First-principles data

Task: estimate the HSE06 result for the potassium platinum fluoride K6PtF12 (R-3).
Answer: calculated energy gap for one spin direction 5.16 eV

Task: estimate the HSE06 result for the vanadium sulfide V3S5 (P-1).
Answer: calculated energy gap for one spin direction 1.36 eV